Relaxed structures from a DFT study of interstitial Cu at the As core of the perfect 60° dislocation in AlAs (F-43m)

They can include metastable forms and reference structures, such as a clean host or a free molecule. Learned potentials proposed many of the starting structures, and made any amorphous part.

The defect in the dipole's cell (Al288As288Cu, charge -1), relaxed in r2SCAN:
577
Lattice="18.933 -19.7561 -0.9002 22.6942 19.7561 0.4501 0 0 16.0645" pbc="T T T"
As 24.838 -0.442 -0.27
As 23.036 -3.719 -0.01
Al 18.352 -2.888 -0.015
Al 25.34 -2.877 -0.012
Al 23.199 -6.184 0.124
As 16.114 -3.765 0.089
As 30.355 -3.438 0.147
As 20.671 -16.899 0.209
Al 23.058 -16.073 0.197
As 23.21 -13.595 0.227
Al 25.569 -12.797 0.236
As 25.624 -10.299 0.213
Al 20.948 -9.472 0.216
Al 27.963 -9.455 0.244
As 20.893 -7.008 0.155
As 27.974 -6.932 0.177
Al 16.282 -6.2 0.232
Al 30.309 -6.007 0.235
Al 16.137 -16.06 0.271
As 16.291 -13.603 0.334
Al 18.6 -12.763 0.265
As 18.64 -10.305 0.271
Al 14.071 -9.476 0.402
As 14.014 -7.048 0.424
Al 32.89 -2.771 0.447
As 11.782 -10.292 0.526
Al 9.462 -6.292 0.643
Al 11.612 -2.899 0.578
As 40.447 -0.45 0.613
Al 35.956 0.431 0.648
As 7.149 -7.032 0.735
As 33.564 -0.371 0.711
As 9.426 -3.889 0.757
As 36.52 2.85 0.787
Al 5.091 -2.824 0.889
As 11.383 -0.448 0.851
Al 34.491 7.052 0.909
Al 9.062 0.356 1.023
Al 32.191 3.95 0.955
As 32.174 6.349 1.01
As 5.806 -0.515 1.063
Al 1.196 0.42 1.052
As 8.973 2.825 1.112
As 29.928 3.12 1.068
Al 29.855 10.31 1.115
Al 11.408 3.587 1.213
As 11.357 6.092 1.205
Al 27.59 7.09 1.178
As 13.685 9.464 1.235
As 27.553 9.512 1.203
As 25.339 6.186 1.296
Al 13.692 6.949 1.291
As 20.68 9.437 1.327
Al 16.028 10.274 1.305
Al 22.985 10.278 1.299
As 23.029 12.731 1.331
As 16.086 12.76 1.309
Al 25.333 13.588 1.29
As 16.284 2.822 1.419
Al 18.577 3.681 1.45
Al 25.469 3.74 1.355
As 18.421 6.147 1.362
Al 20.726 6.976 1.354
Al 18.444 13.561 1.351
As 18.638 16.025 1.412
As 25.486 16.027 1.373
Al 21.014 16.873 1.418
As 14.62 -0.555 1.492
As 23.23 2.852 1.455
As 21.383 -0.448 1.724
As 28.274 -0.375 1.72
Al 16.8 0.379 1.676
Al 23.639 0.414 1.701
As 19.537 -3.728 2.017
As 26.627 -3.665 2.039
Al 21.812 -2.888 1.971
Al 30.254 0.922 1.997
As 24.408 -6.992 2.146
Al 14.975 -2.92 2.1
Al 28.967 -2.774 2.087
Al 19.557 -16.054 2.22
Al 22.061 -12.764 2.233
As 22.112 -10.292 2.224
Al 24.441 -9.473 2.211
As 17.434 -7.025 2.241
Al 19.715 -6.182 2.157
Al 26.732 -6.149 2.164
As 17.217 -16.913 2.266
As 19.729 -13.591 2.265
As 29.124 -10.33 2.27
Al 17.498 -9.471 2.284
As 31.48 -6.9 2.271
Al 15.194 -12.741 2.354
As 15.207 -10.302 2.393
Al 33.86 -6.147 2.413
Al 10.632 -9.503 2.55
Al 12.875 -6.251 2.456
As 12.779 -3.836 2.48
As 34.021 -3.664 2.463
Al 36.455 -2.875 2.525
As 10.602 -7.097 2.615
As 37.005 -0.449 2.646
Al 39.382 0.414 2.628
Al 6.046 -6.211 2.771
Al 8.398 -3.068 2.82
Al 32.648 0.695 2.757
Al 35.52 3.786 2.813
As 6.097 -3.789 2.866
Al 12.804 0.239 2.899
As 33.228 3.062 2.934
As 35.592 6.214 2.896
Al 4.678 0.362 2.992
Al 31.038 7.118 3.039
As 2.261 -0.432 3.057
As 5.263 2.817 3.089
Al 7.696 3.583 3.116
Al 28.781 3.911 3.104
As 7.798 6.091 3.142
As 31.002 9.525 3.101
As 8.985 -0.713 3.201
As 12.644 2.733 3.209
As 28.747 6.319 3.168
Al 10.165 6.897 3.214
Al 12.51 10.321 3.227
Al 26.414 10.313 3.227
As 14.887 6.093 3.316
Al 24.18 7.004 3.309
As 17.191 9.427 3.32
As 24.129 9.452 3.298
Al 19.519 10.255 3.337
As 26.437 12.745 3.282
Al 21.911 13.567 3.35
As 26.618 2.901 3.365
Al 14.993 3.588 3.381
As 21.898 6.152 3.366
Al 17.213 6.944 3.36
As 19.581 12.724 3.356
As 22.103 16.024 3.419
Al 24.442 16.901 3.393
As 19.783 2.847 3.481
Al 22.057 3.696 3.451
As 17.949 -0.455 3.741
As 24.838 -0.442 3.749
Al 20.197 0.404 3.711
Al 27.058 0.488 3.685
As 23.036 -3.719 4.008
Al 18.352 -2.893 4.011
Al 25.34 -2.877 4.006
Al 23.198 -6.184 4.14
As 16.117 -3.768 4.134
As 20.668 -16.891 4.22
Al 23.056 -16.073 4.191
As 23.209 -13.595 4.237
Al 25.57 -12.799 4.242
As 25.623 -10.3 4.226
Al 20.946 -9.469 4.23
As 20.891 -7.006 4.172
As 27.972 -6.933 4.194
As 30.353 -3.44 4.163
Al 16.135 -16.057 4.284
As 16.289 -13.601 4.348
Al 18.597 -12.76 4.279
As 18.638 -10.302 4.287
Al 27.963 -9.456 4.261
Al 16.282 -6.2 4.256
Al 30.307 -6.008 4.252
Al 14.074 -9.486 4.42
As 14.019 -7.063 4.442
As 11.153 -0.606 4.439
As 11.78 -10.291 4.535
Al 11.653 -2.988 4.499
Al 32.886 -2.772 4.462
As 40.446 -0.447 4.629
Al 9.462 -6.349 4.657
As 33.557 -0.372 4.725
Al 35.947 0.433 4.66
As 7.145 -7.057 4.754
As 9.457 -3.966 4.772
As 36.519 2.851 4.802
Al 5.153 -2.854 4.903
Al 34.491 7.052 4.922
Al 32.192 3.948 4.97
As 32.174 6.348 5.025
As 5.699 -0.432 5.079
Al 1.195 0.431 5.058
As 29.929 3.117 5.083
Al 29.85 10.29 5.131
Al 8.122 0.362 5.154
As 8.849 2.755 5.154
Al 11.365 3.412 5.231
As 11.335 5.977 5.228
Al 27.587 7.083 5.194
As 13.673 9.433 5.25
As 27.548 9.503 5.22
As 25.335 6.182 5.312
Al 13.664 6.905 5.3
As 20.68 9.433 5.343
Al 16.017 10.258 5.32
Al 22.987 10.28 5.314
As 16.08 12.748 5.325
As 23.04 12.738 5.347
Al 25.348 13.602 5.304
As 16.248 2.796 5.433
Al 25.467 3.737 5.371
As 18.412 6.128 5.378
Al 20.718 6.968 5.37
Al 18.438 13.556 5.366
As 18.634 16.022 5.429
As 25.518 16.053 5.388
Al 21.01 16.874 5.434
As 14.395 -0.598 5.465
As 23.229 2.85 5.471
Al 18.551 3.654 5.463
As 21.394 -0.453 5.75
As 28.276 -0.376 5.737
Al 16.61 0.324 5.663
Al 23.646 0.414 5.723
As 19.538 -3.73 6.043
Al 21.814 -2.893 5.992
Al 30.256 0.92 6.016
As 26.627 -3.666 6.056
Al 14.937 -2.894 6.124
Al 28.967 -2.775 6.104
Al 19.551 -16.045 6.231
Al 22.057 -12.759 6.243
As 22.11 -10.289 6.238
Al 24.44 -9.472 6.224
As 24.407 -6.992 6.161
Al 19.715 -6.184 6.178
Al 26.732 -6.149 6.18
As 17.213 -16.908 6.28
As 19.725 -13.585 6.28
As 29.125 -10.346 6.281
Al 17.499 -9.474 6.304
As 17.434 -7.028 6.264
As 31.478 -6.908 6.285
Al 15.196 -12.745 6.373
As 15.208 -10.309 6.412
Al 33.856 -6.152 6.426
Al 12.867 -6.265 6.467
As 12.757 -3.856 6.482
As 34.016 -3.667 6.477
Al 36.448 -2.876 6.537
Al 10.632 -9.525 6.569
As 10.601 -7.125 6.639
Al 39.36 0.42 6.633
As 36.99 -0.448 6.657
Al 6.052 -6.215 6.783
Al 8.447 -3.102 6.825
Al 32.65 0.695 6.775
Al 35.521 3.785 6.829
As 6.13 -3.784 6.891
As 35.592 6.213 6.911
As 33.229 3.061 6.95
As 2.261 -0.42 7.066
Al 4.649 0.427 7.085
As 5.236 2.858 7.118
Al 28.782 3.906 7.119
Al 31.037 7.108 7.055
As 31 9.514 7.118
As 9.019 -0.732 7.154
Al 7.67 3.621 7.152
As 7.787 6.112 7.166
As 28.745 6.313 7.184
Al 10.166 6.875 7.22
Al 12.507 10.311 7.239
Al 26.414 10.313 7.243
As 12.668 2.683 7.274
As 14.885 6.104 7.332
Al 24.177 7.002 7.324
As 17.191 9.428 7.334
As 24.128 9.452 7.314
As 26.44 12.748 7.297
Al 13.161 0.198 7.39
As 26.618 2.898 7.38
Al 14.987 3.61 7.394
As 21.895 6.148 7.381
Al 17.213 6.946 7.372
Al 19.52 10.256 7.35
As 19.584 12.725 7.37
Al 21.915 13.569 7.363
As 22.11 16.028 7.43
Al 24.451 16.904 7.407
As 19.774 2.842 7.493
Al 22.051 3.691 7.464
As 17.901 -0.462 7.706
Al 20.163 0.395 7.706
Al 27.062 0.486 7.702
As 24.844 -0.444 7.767
As 23.038 -3.723 8.027
Al 18.339 -2.889 8.027
Al 25.341 -2.879 8.023
As 16.103 -3.769 8.141
As 20.652 -16.886 8.233
Al 23.029 -16.044 8.222
As 25.621 -10.289 8.242
As 20.892 -7.01 8.192
As 27.974 -6.937 8.207
Al 23.199 -6.188 8.158
As 30.355 -3.442 8.178
Al 16.137 -16.057 8.305
As 23.201 -13.576 8.254
Al 18.598 -12.762 8.3
Al 25.562 -12.782 8.264
As 18.638 -10.303 8.308
Al 20.946 -9.474 8.25
Al 27.965 -9.462 8.272
Al 16.275 -6.204 8.274
Al 30.308 -6.011 8.266
As 16.288 -13.599 8.371
Al 14.073 -9.493 8.438
As 11.139 -0.622 8.418
As 14.014 -7.07 8.456
Al 11.626 -3.01 8.494
Al 32.887 -2.772 8.479
As 11.782 -10.302 8.556
As 40.418 -0.447 8.629
Al 9.46 -6.367 8.674
As 33.559 -0.372 8.744
Al 35.95 0.434 8.681
As 7.141 -7.062 8.769
As 9.444 -3.984 8.806
As 36.519 2.853 8.82
Al 5.149 -2.852 8.92
Al 34.492 7.044 8.941
Al 32.193 3.944 8.987
As 32.174 6.343 9.042
As 5.711 -0.435 9.099
Al 8.168 0.328 9.142
Al 1.148 0.442 9.052
As 29.93 3.113 9.099
Al 29.847 10.284 9.145
As 8.848 2.747 9.16
Al 11.361 3.428 9.249
As 11.333 5.984 9.248
Al 27.585 7.08 9.209
As 27.545 9.501 9.235
As 25.334 6.18 9.327
Al 13.663 6.91 9.318
As 13.672 9.435 9.266
Al 16.017 10.259 9.334
Al 22.988 10.281 9.33
As 16.079 12.748 9.339
Al 25.348 13.6 9.32
As 16.254 2.821 9.449
Al 25.466 3.735 9.385
As 18.414 6.136 9.393
Al 20.722 6.972 9.385
As 20.681 9.435 9.358
As 23.04 12.739 9.361
Al 18.437 13.555 9.379
As 18.629 16.022 9.439
As 25.519 16.051 9.4
Al 21.003 16.872 9.44
As 23.227 2.848 9.484
Al 18.562 3.667 9.479
As 14.425 -0.546 9.56
As 21.38 -0.454 9.747
Al 16.672 0.365 9.664
Al 23.637 0.411 9.73
As 28.279 -0.378 9.753
Al 21.809 -2.893 10.005
Al 30.257 0.919 10.037
As 19.531 -3.73 10.054
As 26.63 -3.668 10.07
Al 14.926 -2.924 10.123
Al 28.969 -2.777 10.12
Al 24.441 -9.473 10.246
As 24.409 -6.994 10.179
Al 19.712 -6.184 10.194
Al 26.733 -6.15 10.194
As 17.215 -16.913 10.299
Al 19.554 -16.053 10.259
As 19.728 -13.592 10.3
Al 22.059 -12.764 10.274
As 22.112 -10.293 10.26
As 29.124 -10.342 10.297
Al 17.496 -9.472 10.324
As 17.429 -7.024 10.283
As 31.479 -6.906 10.301
Al 15.193 -12.737 10.396
As 15.202 -10.296 10.441
Al 33.858 -6.151 10.442
Al 12.866 -6.27 10.48
As 12.742 -3.856 10.487
As 34.019 -3.667 10.493
Al 10.632 -9.529 10.587
Al 36.452 -2.876 10.554
As 10.601 -7.129 10.658
As 37.001 -0.449 10.676
Al 39.376 0.415 10.659
Al 6.05 -6.216 10.798
Al 32.652 0.696 10.796
Al 35.522 3.786 10.849
As 6.122 -3.785 10.906
Al 8.435 -3.093 10.85
As 35.592 6.214 10.933
As 2.187 -0.422 11.048
Al 4.537 0.449 11.036
As 33.229 3.063 10.969
As 5.223 2.861 11.123
Al 28.781 3.905 11.134
Al 31.036 7.107 11.071
As 30.999 9.512 11.133
As 8.957 -0.706 11.209
Al 7.663 3.626 11.156
As 7.781 6.117 11.177
As 28.744 6.312 11.199
Al 10.16 6.881 11.237
As 12.672 2.736 11.31
Al 24.18 7.004 11.34
As 24.129 9.453 11.33
Al 12.507 10.314 11.256
Al 26.414 10.313 11.259
As 26.438 12.748 11.314
As 26.617 2.898 11.395
Al 15.009 3.632 11.423
As 14.89 6.118 11.35
As 21.898 6.151 11.396
Al 17.22 6.954 11.39
As 17.192 9.433 11.351
Al 19.521 10.258 11.366
As 19.58 12.725 11.384
Al 21.909 13.567 11.376
As 22.095 16.025 11.439
Al 24.43 16.898 11.413
Al 13.219 0.305 11.482
As 19.783 2.847 11.508
Al 22.058 3.694 11.479
As 17.916 -0.454 11.715
Al 20.178 0.4 11.714
Al 27.06 0.485 11.715
As 24.841 -0.445 11.775
As 23.038 -3.722 12.038
Al 18.34 -2.886 12.039
Al 25.342 -2.879 12.036
As 20.894 -7.01 12.205
As 27.974 -6.931 12.222
Al 23.2 -6.187 12.173
As 16.094 -3.749 12.155
As 30.356 -3.439 12.195
As 20.665 -16.896 12.257
Al 16.137 -16.06 12.322
Al 23.05 -16.077 12.262
As 23.208 -13.598 12.279
Al 18.6 -12.765 12.317
Al 25.566 -12.796 12.29
As 18.641 -10.307 12.321
As 25.623 -10.298 12.262
Al 20.948 -9.473 12.266
Al 27.962 -9.453 12.286
Al 16.269 -6.192 12.29
Al 30.309 -6.008 12.282
As 11.185 -0.674 12.31
As 16.291 -13.604 12.385
Al 14.066 -9.463 12.465
As 13.998 -7.029 12.496
Al 11.619 -3.064 12.526
Al 32.89 -2.772 12.496
As 11.78 -10.29 12.58
Al 9.452 -6.368 12.689
As 40.442 -0.45 12.657
Al 35.956 0.431 12.698
As 7.134 -7.067 12.785
As 9.421 -3.988 12.828
As 33.565 -0.372 12.761
As 36.52 2.85 12.837
Al 5.112 -2.867 12.93
As 5.503 -0.425 13.04
Al 32.192 3.95 13.005
Al 34.492 7.053 12.961
Al 1.187 0.428 13.102
Al 7.859 0.37 13.085
As 29.929 3.119 13.117
As 32.175 6.35 13.06
As 8.819 2.729 13.155
Al 27.586 7.079 13.224
Al 29.846 10.282 13.16
Al 11.352 3.439 13.289
As 11.327 5.994 13.266
As 25.334 6.18 13.343
Al 13.664 6.914 13.34
As 13.672 9.439 13.283
As 27.544 9.498 13.251
Al 22.988 10.281 13.345
Al 25.336 13.597 13.335
Al 25.467 3.736 13.401
As 18.423 6.146 13.408
Al 20.729 6.977 13.401
As 20.682 9.439 13.373
Al 16.018 10.262 13.352
As 23.031 12.736 13.376
As 16.08 12.751 13.356
Al 18.439 13.557 13.396
As 25.486 16.045 13.41
As 16.279 2.837 13.466
As 23.229 2.849 13.501
Al 18.581 3.679 13.496
As 18.633 16.023 13.457
Al 21.008 16.872 13.462
As 14.473 -0.509 13.576
Al 16.718 0.386 13.685
Al 23.644 0.413 13.743
As 21.39 -0.452 13.757
As 28.275 -0.375 13.769
Al 21.813 -2.891 14.016
Al 30.257 0.921 14.045
As 19.537 -3.73 14.062
As 26.628 -3.666 14.087
Al 14.927 -2.898 14.146
Al 28.968 -2.774 14.136
As 24.409 -6.993 14.195
Al 19.716 -6.184 14.205
Al 26.733 -6.149 14.212
As 17.218 -16.915 14.316
Al 19.558 -16.058 14.277
As 19.73 -13.594 14.316
Al 22.062 -12.765 14.287
As 22.114 -10.294 14.274
As 29.122 -10.321 14.309
Al 17.499 -9.474 14.334
Al 24.442 -9.473 14.262
As 17.435 -7.028 14.287
As 31.48 -6.899 14.317
Al 15.194 -12.741 14.406
As 15.207 -10.302 14.446
Al 12.851 -6.199 14.529
Al 33.861 -6.147 14.46
As 34.022 -3.664 14.511
Al 10.634 -9.503 14.609
As 12.719 -3.756 14.576
Al 36.456 -2.876 14.572
Cu 10.886 -0.414 14.576
As 10.6 -7.096 14.683
As 37.006 -0.45 14.694
Al 39.382 0.412 14.678
Al 6.022 -6.23 14.81
Al 8.344 -3.076 14.842
Al 32.651 0.695 14.808
As 6.055 -3.82 14.923
Al 35.521 3.785 14.864
As 35.593 6.213 14.947
As 8.575 -0.717 15.022
As 33.228 3.062 14.985
As 2.251 -0.432 15.099
Al 31.038 7.119 15.089
Al 4.666 0.361 15.199
As 5.256 2.817 15.161
Al 7.687 3.59 15.174
Al 28.781 3.912 15.152
As 7.792 6.097 15.201
As 28.747 6.32 15.216
Al 10.156 6.911 15.245
As 31.003 9.527 15.152
As 12.699 2.763 15.322
As 24.122 9.446 15.347
Al 12.51 10.323 15.272
Al 26.406 10.302 15.275
As 26.417 12.73 15.328
As 26.618 2.902 15.413
Al 15.026 3.642 15.437
As 14.904 6.131 15.367
As 21.898 6.151 15.413
Al 17.229 6.964 15.405
Al 24.178 7 15.357
As 17.197 9.442 15.367
Al 19.525 10.263 15.383
As 19.583 12.729 15.402
Al 21.912 13.569 15.396
Al 24.437 16.901 15.445
Al 13.218 0.297 15.501
As 19.786 2.849 15.528
Al 22.061 3.696 15.497
As 22.1 16.025 15.461
As 17.947 -0.452 15.733
Al 20.199 0.403 15.729
Al 27.058 0.488 15.733
